We ran r²SCAN on AgLiC2 in P-6m2, no. 187 and found that its average QTAIM charge of Li is 0.90 e, its average QTAIM charge of Ag is 0.36 e and its average QTAIM charge of C is -0.63 e.
When Al2Pd2La in P4/nmm, no. 129 is calculated with r²SCAN, the average QTAIM charge of La is 1.56 e, the average QTAIM charge of Pd is -2.16 e and the average QTAIM charge of Al is 1.38 e.
When CuLaBaSi3 in Fmmm, no. 69 is calculated with r²SCAN, the average QTAIM charge of Ba is 1.17 e, the average QTAIM charge of La is 1.45 e, the average QTAIM charge of Cu is -0.42 e and the average QTAIM charge of Si is -0.73 e.
We ran r²SCAN+rVV10 on Al7Te10 in R32, no. 155 and found that its average QTAIM charge of Al is 1.93 e and its average QTAIM charge of Te is -1.32 e.
When RhSc2GeSi in C2/m, no. 12 is calculated with r²SCAN, the average QTAIM charge of Sc is 1.55 e, the average QTAIM charge of Rh is -1.40 e, the average QTAIM charge of Ge is -1.48 e and the average QTAIM charge of Si is -0.23 e.
We ran r²SCAN on Ga2Co in Fddd, no. 70 and found that its average QTAIM charge of Co is -0.46 e and its average QTAIM charge of Ga is 0.23 e.
When GdO4N in Aem2, no. 39 is calculated with r²SCAN+rVV10, the average QTAIM charge of Gd is 2.19 e, the average QTAIM charge of N is 0.91 e and the average QTAIM charge of O is -0.78 e.
When SrMgPd2Ga in I-4m2 is calculated with r²SCAN, the average QTAIM charge of Sr is 1.39 e, the average QTAIM charge of Mg is 1.50 e, the average QTAIM charge of Pd is -1.43 e and the average QTAIM charge of Ga is -0.03 e.
We ran r²SCAN on InMg4Ba5 in P4/mmm, no. 123 and found that its average QTAIM charge of Ba is 0.95 e, its average QTAIM charge of Mg is -0.86 e and its average QTAIM charge of In is -1.32 e.
We ran r²SCAN on HfZr2Rh2PdAl3 in Amm2 and found that its average QTAIM charge of Hf is 1.62 e, its average QTAIM charge of Zr is 1.59 e, its average QTAIM charge of Rh is -2.56 e, its average QTAIM charge of Pd is -3.01 e and its average QTAIM charge of Al is 1.11 e.
When Ti3NbAl2C2 in P3m1 is calculated with r²SCAN, the average QTAIM charge of Ti is 1.45 e, the average QTAIM charge of Nb is 1.03 e, the average QTAIM charge of Al is -0.69 e and the average QTAIM charge of C is -2.00 e.
When LaLi3Sb2 in P-3m1, no. 164 is calculated with r²SCAN, the average QTAIM charge of Li is 0.86 e, the average QTAIM charge of La is 1.60 e and the average QTAIM charge of Sb is -2.09 e.
When Cu2Pt3Y in P6/mmm, no. 191 is calculated with r²SCAN, the average QTAIM charge of Y is 1.94 e, the average QTAIM charge of Pt is -0.73 e and the average QTAIM charge of Cu is 0.13 e.
We ran r²SCAN+rVV10 on Cu2HgSnTe2S2 in C2 and found that its average QTAIM charge of Cu is 0.40 e, its average QTAIM charge of Hg is 0.33 e, its average QTAIM charge of Sn is 1.10 e, its average QTAIM charge of Te is -0.32 e and its average QTAIM charge of S is -0.80 e.
We ran r²SCAN+rVV10 on C3H11AlOSi in C2/c, no. 15 and found that its average QTAIM charge of Al is 2.43 e, its average QTAIM charge of H is -0.12 e, its average QTAIM charge of Si is 3.04 e, its average QTAIM charge of C is -0.81 e and its average QTAIM charge of O is -1.73 e.
We ran r²SCAN on Sc3TiC2S2 in P3m1 and found that its average QTAIM charge of Sc is 1.74 e, its average QTAIM charge of Ti is 1.73 e, its average QTAIM charge of C is -2.11 e and its average QTAIM charge of S is -1.36 e.
We ran r²SCAN on Al4Pt3Y2Ge in P-4m2, no. 115 and found that its average QTAIM charge of Y is 1.78 e, its average QTAIM charge of Pt is -3.20 e, its average QTAIM charge of Al is 1.82 e and its average QTAIM charge of Ge is -1.24 e.
When Ca2Au3 in P4/mbm is calculated with r²SCAN, the average QTAIM charge of Ca is 1.44 e and the average QTAIM charge of Au is -0.96 e.
We ran r²SCAN+rVV10 on Sr4SbAsO in I4mm, no. 107 and found that its average QTAIM charge of Sr is 1.42 e, its average QTAIM charge of Sb is -2.08 e, its average QTAIM charge of As is -2.07 e and its average QTAIM charge of O is -1.53 e.
We ran r²SCAN on LaSrON in P4/mmm, no. 123 and found that its average QTAIM charge of Sr is 1.49 e, its average QTAIM charge of La is 1.86 e, its average QTAIM charge of O is -1.49 e and its average QTAIM charge of N is -1.86 e.
When Ga7Pd2Y3 in Cmmm, no. 65 is calculated with r²SCAN, the average QTAIM charge of Y is 1.66 e, the average QTAIM charge of Pd is -1.25 e and the average QTAIM charge of Ga is -0.35 e.
When ordered Pt3In0.75Al0.25 in P4/mmm, no. 123 is calculated with r²SCAN, the average QTAIM charge of Pt is -0.47 e, the average QTAIM charge of In is 1.14 e and the average QTAIM charge of Al is 2.18 e.
When PrSi2P6 in Cmc21, no. 36 is calculated with r²SCAN, the average QTAIM charge of Pr is 1.82 e, the average QTAIM charge of Si is 2.09 e and the average QTAIM charge of P is -1.00 e.
When MnBi2Ba3O9 in P-3m1, no. 164 is calculated with r²SCAN+U, the average QTAIM charge of Ba is 1.59 e, the average QTAIM charge of Bi is 2.33 e, the average QTAIM charge of Mn is 1.89 e and the average QTAIM charge of O is -1.26 e.
When Au2RuY8 in C2/m, no. 12 is calculated with r²SCAN, the average QTAIM charge of Y is 1.22 e, the average QTAIM charge of Ru is -3.66 e and the average QTAIM charge of Au is -3.05 e.
We ran r²SCAN+rVV10 on AuKSe3 in C2/c, no. 15 and found that its average QTAIM charge of K is 0.83 e, its average QTAIM charge of Au is -0.06 e and its average QTAIM charge of Se is -0.26 e.
When PtNi5Ti2 in Pbam, no. 55 is calculated with r²SCAN, the average QTAIM charge of Ti is 1.51 e, the average QTAIM charge of Ni is -0.37 e and the average QTAIM charge of Pt is -1.14 e.
We ran r²SCAN on LiNaB2N2H10 in P-1, no. 2 and found that its average QTAIM charge of Na is 0.88 e, its average QTAIM charge of Li is 0.90 e, its average QTAIM charge of B is 1.95 e, its average QTAIM charge of N is -1.49 e and its average QTAIM charge of H is -0.27 e.
When ZnCuLaAs2 in P3m1, no. 156 is calculated with r²SCAN, the average QTAIM charge of La is 1.62 e, the average QTAIM charge of Cu is 0.17 e, the average QTAIM charge of Zn is 0.56 e and the average QTAIM charge of As is -1.18 e.
When Fe4NbZr in F-43m, no. 216 is calculated with r²SCAN, the average QTAIM charge of Zr is 1.43 e, the average QTAIM charge of Nb is 0.73 e and the average QTAIM charge of Fe is -0.54 e.
When InY7 in Fm-3m, no. 225 is calculated with r²SCAN, the average QTAIM charge of In is -2.29 e.
When AlMg2Y in P4/mmm, no. 123 is calculated with r²SCAN, the average QTAIM charge of Y is 1.22 e, the average QTAIM charge of Mg is 0.61 e and the average QTAIM charge of Al is -2.43 e.